{"formula": "HfTi3Ge2C6", "sg": "No. 156", "xc": "PET-MAD-S 1.6+D3(BJ) (machine-learned potential)", "heat of formation [eV atom⁻¹]": -0.06}
{"formula": "CaSnS2", "sg": "P4/mmm", "xc": "DFT-PBEsol", "bulk modulus K [GPa]": 62}
{"formula": "Nd3SrN", "sg": "No. 221", "xc": "MACE-MPA-0 (machine-learned potential)", "arithmetic mean of the Voigt and Reuss shear moduli [GPa]": 24.46, "Young's modulus E in the Hill approximation [GPa]": 62.64, "c11 [GPa]": 66.88, "c12 [GPa]": 37.94, "c44 [GPa]": 34.76, "Poisson's ratio from the Hill-averaged bulk and shear moduli": 0.281}
{"formula": "Sc3CuAl3Si2", "sg": "P-62m", "xc": "optB88-vdW", "mean density of states in a window of roughly ±0.2 eV centred on E_F [states/eV per atom]": 0.527}
{"formula": "barium zincate (BaZnO2)", "sg": "No. 63", "xc": "hybrid DFT (HSE06)", "calculated minimum vertical band gap [eV]": 3.873}
{"formula": "GeSb2Se4", "sg": "R-3m", "xc": "SCAN", "remark": "doubtful: it includes the strain energy of another functional's geometry", "heat of formation [eV atom⁻¹]": -0.22}
{"formula": "Ba2SiGeO6", "sg": "No. 4", "xc": "DFT-PBEsol", "lowest zone-center optical phonon frequency (negative if imaginary) [cm^-1]": 35.42, "direction-averaged optical dielectric constant": 3.200, "directionally averaged long-wavelength refractive index": 1.789}
{"formula": "lanthanum disulfide (LaS2)", "sg": "No. 71", "xc": "DFT (r2SCAN)", "mass density [g/cm³]": 4.211, "mean nearest-neighbour (NN) spacing [Å]": 2.584, "unit-cell edge length a [Å]": 4.240, "lattice parameter b [Å]": 5.588, "c [Å]": 13.52, "mean nearest-neighbour distance of S [Å]": 2.465, "experimental value": "LaS2 (phase not stated): density 4.77 g/cm³ (pycnometry)"}
{"formula": "nickel stannate (NiSnO3)", "sg": "No. 161", "xc": "r2SCAN50", "remark": "not the ground state", "atomic volume [Å3/atom]": 10.6}
{"formula": "GaB4As2P2Sb", "sg": "P1", "xc": "PET-OMAD-S (machine-learned potential)", "arithmetic mean of the Voigt and Reuss shear moduli [GPa]": 87.82, "Young's modulus E in the Hill approximation [GPa]": 212.3, "frequency of the highest optical mode at Γ in the computed cell [cm^-1]": 720.5, "enthalpy of mixing ΔH_mix from the I-4 end members GaB4P4Sb and GaB4As4Sb [meV per atom]": 1.732, "Poisson's ratio from the Hill-averaged bulk and shear moduli": 0.209, "hardness (Vickers, empirical estimate) [GPa]": 13.26}
{"formula": "Cd5HgS6", "sg": "No. 156", "xc": "DFT (r2SCAN)", "atomic volume [Å3/atom]": 25.5}
{"formula": "WCuPtNi", "sg": "No. 119", "xc": "r2SCAN+rVV10", "atomic volume [Å3/atom]": 13.1}